Simulation summary

Within r2SCAN on PBEsol geometries, randomly placed Ag atoms on Ti sites in TiSi2 in Fddd (6.2 per 100 lattice sites, or 19% of the Ti sites) is found to have a DOS at EF of 0.33 states/(eV atom).
A suspended (0001)-oriented film, 1.04 nm in thickness, of trigonal Pt2Al3 in #164 (10 atomic layers thick, Al surface and Pt subsurface layers on each side, 0.97 Å apart before relaxation) was studied in r2SCAN, where its DOS at EF equals 0.192 states/(eV atom).
Randomly placed Pt vacancies in PtAl2 in Fm-3m (5.8 per 100 lattice sites, or 17% of the Pt sites) was studied in PBEsol, where its DOS at EF equals 0.40 states/(eV atom).
Within r2SCAN on PBEsol geometries, germanium atoms randomly occupying tungsten lattice sites in cubic W (tungsten) in #229 (defect-to-lattice-site ratio 6.0:100) is found to have a DOS at EF of 0.38 states/(eV atom).
Lutetium atoms randomly occupying silicon lattice sites in orthorhombic LuSi (lutetium monosilicide) in #63 (6.2 defects per 100 lattice sites, i.e. 12% of the Si sublattice) was studied in LDA on PBEsol geometries (remark: many defects may have changed form on relaxing; a cell changed shape, which a film might not allow), where its DOS at EF equals 0.61 states/(eV atom).
Gallium atoms randomly occupying rhodium lattice sites in cubic Rh (rhodium) in #225 (defect-to-lattice-site ratio 2.9:100) was studied in PBEsol, where its DOS at EF equals 1.2 states/(eV atom).
Within PBEsol, molybdenum atoms randomly occupying tantalum lattice sites in cubic Ta (tantalum) in #229 (defect-to-lattice-site ratio 3.0:100) is found to have a DOS at EF of 1.2 states/(eV atom).
Within RPBE on rescaled r2SCAN geometries, a freestanding [100]-oriented nanowire, 1.34 nm in diameter, of tetragonal Ru2Al3 in #139 (32 atoms per unit cell, composition Al19Ru13) (remark: its moments gain little, and may vanish with more k-points; another spin state competes) is found to have a DOS at EF of 0.482 states/(eV atom).
Within r2SCAN, a free-standing 1.47 nm diameter [100] nanowire of OsAl in Pm-3m (38 atoms per repeat, as Al19Os19) (remark: magnetic here, unlike the bulk, perhaps spuriously; functionals differ widely on its moments) is found to have a DOS at EF of 0.687 states/(eV atom).
A freestanding [0001]-oriented nanowire, 0.86 nm in diameter, of trigonal Cu2Al3 in #164 (20 atoms per unit cell, composition Al12Cu8) was studied in r2SCAN, where its DOS at EF equals 0.262 states/(eV atom).
Randomly placed Ru atoms on Cu sites in Cu in Fm-3m (12.0 per 100 lattice sites) was studied in LDA on PBEsol geometries, where its DOS at EF equals 0.53 states/(eV atom).
Within PBEsol + non-self-consistent spin-orbit coupling on rescaled r2SCAN geometries, a free-standing 0.43 nm thick (100) film of W2N in I41/amd (2 atomic layers) is found to have a DOS at EF of 0.796 states/(eV atom).
Within r2SCAN, a suspended (10-10)-oriented film, 3.05 nm in thickness, of hexagonal TaN (tantalum nitride) in #187 (Ta-terminated upper face, dissimilar lower face, 24 atomic layers) is found to have a DOS at EF of 0.157 states/(eV atom).
A free-standing 1 nm diameter [100] nanowire of Ni in Fm-3m (26 atoms per repeat) was studied in r2SCAN on rescaled PBEsol geometries (remark: a lower magnetic state may have been missed), where its DOS at EF equals 0.933 states/(eV atom).
Within RPBE on rescaled r2SCAN geometries, a suspended (111)-oriented film, 1.12 nm in thickness, of cubic RuAl (ruthenium aluminide) in #221 (ordered array of 6.5 fluorine adatoms per nm² on the upper face of 13 atomic layers ending in aluminum on both sides) is found to have a DOS(EF) normalised by the number of atoms in the conductor of 1.00 states/(eV atom).
A free-standing 0.82 nm diameter [10-10] nanowire of Ta2N in P-3m1 (21 atoms per repeat, as Ta14N7) was studied in PBEsol on rescaled r2SCAN geometries, where its DOS at EF equals 0.818 states/(eV atom).